First-principles data

| formula | case | method | remark | thermochemical threshold Eth(0 K) [eV] |
|---|---|---|---|---|
| the gas-phase dissociative ionization e⁻ + ZnHPh → ZnPh + H⁺ + 2 e⁻ | - | CCSD(T)//ωB97X-D3(BJ) | not checked against measurements | 17.00 |
| gas-phase dissociative electron attachment e⁻ + YCl3(NMe3) → YCl2(NMe3) + Cl⁻ | - | ωB97M-V//ωB97X-D3(BJ) | not checked against measurements | 2.24 |
| gas-phase dissociative ionization e⁻ + SbH(tBu)2 → SbH(tBu) + tBu⁺ + 2 e⁻ | - | B2GP-PLYP-D3(BJ)//ωB97X-D3(BJ) | not checked against measurements | 8.73 |
| gas-phase dissociative ionization e⁻ + Ti(NMe2)3(O2CH) → Ti(NMe2)3 + O2CH⁺ (rearranged) + 2 e⁻ | - | r2SCAN-D4//ωB97X-D3(BJ) | not checked against measurements | 12.71 |
| the gas-phase dissociative ionization e⁻ + MnCpF → MnCp⁺ + F + 2 e⁻ | - | CCSD(T)//ωB97X-D3(BJ) | not checked against measurements | 12.28 |
| the gas-phase dissociative ionization e⁻ + GaCl2(NiPr2) → GaCl(NiPr2)⁺ + Cl + 2 e⁻ | - | PBE0-D3(BJ)//ωB97X-D3(BJ) | not checked against measurements | 10.76 |
| gas-phase ion-pair formation e⁻ + NbCl5(OMe2) → NbCl5⁻ + Me2O⁺ + e⁻ | - | ωB97M-V//ωB97X-D3(BJ) | not checked against measurements | 7.11 |
| gas-phase ion-pair formation e⁻ + Cr(CO)4(PMe3) → Cr(CO)3(PMe3)⁻ + CO⁺ + e⁻ | - | ωB97M-V//ωB97X-D3(BJ) | not checked against measurements; a ground state's spin is unsure | 15.02 |
| gas-phase dissociative electron attachment e⁻ + Ni(OH)(dmap) → Ni(OH) + dmap⁻ | dmap: 1-dimethylamino-2-propoxo | B2GP-PLYP-D3(BJ)//ωB97X-D3(BJ) | not checked against measurements; spin-contaminated; an electronic state is unsure | 3.16 |
| gas-phase dissociative ionization e⁻ + CoCp(chd) → Co(chd) + Cp⁺ + 2 e⁻ | chd: 1,3-cyclohexadiene | B2GP-PLYP-D3(BJ)//ωB97X-D3(BJ) | not checked against measurements; the double hybrid and the other functionals disagree; a ground state's spin is unsure; spin-contaminated | 14.11 |
| gas-phase dissociative electron attachment e⁻ + ZrPh(OMe)3 → ZrPh(OMe)2⁻ + OCH3 | - | ωB97M-V//ωB97X-D3(BJ) | not checked against measurements; a ground state's spin is unsure | 4.62 |
| the gas-phase dissociative electron attachment e⁻ + Mn(EtCp)(OH) → Mn(OH)⁻ + EtCp | - | ωB97M-V//ωB97X-D3(BJ) | not checked against measurements | 2.17 |
| gas-phase dissociative ionization e⁻ + Ru(vtms)(CO)3 → Ru(CO)3⁺ + SiMe3(vinyl) + 2 e⁻ | vtms: vinyltrimethylsilane | PBE0-D3(BJ)//ωB97X-D3(BJ) | not checked against measurements | 9.22 |
| gas-phase dissociative ionization e⁻ + Ni(OH)(iPr-amd) → Ni(OH)⁺ + iPr-amd + 2 e⁻ | iPr-amd: N,N'-diisopropylacetamidinato | ωB97M-V//ωB97X-D3(BJ) | not checked against measurements | 12.08 |
| the gas-phase dissociative electron attachment e⁻ + CrO2(NEtMe)2 → CrO2(NEtMe)⁻ + NEtMe | - | r2SCAN-D4//ωB97X-D3(BJ) | not checked against measurements; the double hybrid and the other functionals disagree | 0.90 |
| gas-phase dissociative ionization e⁻ + Y(OEt)3 → Y(OEt)2 + OEt⁺ (rearranged) + 2 e⁻ | - | B2GP-PLYP-D3(BJ)//ωB97X-D3(BJ) | not checked against measurements | 11.00 |
| gas-phase dissociative electron attachment e⁻ + Hf(NHMe)(NMe2)3 → Hf(NMe2)3 + NHMe⁻ | - | B2GP-PLYP-D3(BJ)//ωB97X-D3(BJ) | not checked against measurements | 3.99 |
| the gas-phase dissociative ionization e⁻ + Y(NHMe)3 → Y(NHMe)2 + NHMe⁺ (rearranged) + 2 e⁻ | - | CCSD(T)//ωB97X-D3(BJ) | not checked against measurements | 9.77 |
| the gas-phase ion-pair formation e⁻ + Te(OiPr)2 → Te(OiPr)⁻ + OiPr⁺ (rearranged) + e⁻ | - | CCSD(T)//ωB97X-D3(BJ) | not checked against measurements | 6.35 |
| gas-phase dissociative ionization e⁻ + SeCl(NHtBu) → Se(NHtBu) + Cl⁺ + 2 e⁻ | - | PBE0-D3(BJ)//ωB97X-D3(BJ) | not checked against measurements | 15.56 |
| gas-phase dissociative ionization e⁻ + BCl2(hfac) → BCl2⁺ + hfac + 2 e⁻ | hfac: hexafluoroacetylacetonato | r2SCAN-D4//ωB97X-D3(BJ) | not checked against measurements | 12.74 |
| gas-phase dissociative ionization e⁻ + ScH(NEtMe)2 → Sc(NEtMe)2⁺ (rearranged) + H + 2 e⁻ | - | ωB97M-V//ωB97X-D3(BJ) | not checked against measurements | 8.04 |
| gas-phase ion-pair formation e⁻ + Nb(NtBu)Br → NbBr⁻ + NtBu⁺ (rearranged) + e⁻ | - | CCSD(T)//ωB97X-D3(BJ) | not checked against measurements; some of this molecule's thresholds have a large triples correction; a ground state's spin is unsure | 10.74 |
| the gas-phase ion-pair formation e⁻ + NbF5(NH3) → NbF4(NH3)⁺ + F⁻ + e⁻ | - | CCSD(T)//ωB97X-D3(BJ) | not checked against measurements | 9.32 |